Within harmonic transition-state theory on optB88-vdW//rev-vdW-DF2, the reaction Ru(chd)(CO)3* → Ru(chd)(CO)2* + CO* on Ru(0001) precovered with 10.1 H per nm² (1.59 nm² cell, chd: 1,3-cyclohexadiene) (remark: the same calculation in rev-vdW-DF2 missed its lab check on clean surfaces' barriers; the search may have missed a lower arrangement of the layer; no saddle was found on the path; may be too fast, as any rise to the separated fragments isn't counted) is found to have a log10 of the reaction probability per collision from the gas (300 °C, if the layer doesn't block it) of 0.0. Within harmonic transition-state theory on optB88-vdW//rev-vdW-DF2, HCOOH* → CHOH* + O* on Mo(110) already carrying 8.9 × 10¹⁴ Cl adatoms/cm² (in-plane cell area 1.12 nm²) (remark: the same calculation in rev-vdW-DF2 missed its lab check on clean surfaces' barriers; the layer rearranges into a higher form than its reference, and a lower one may exist; any barrier to entering the layer is left out) is found to have a log10 of the reaction probability per collision from the gas (300 °C, if the layer doesn't block it) of -7.8.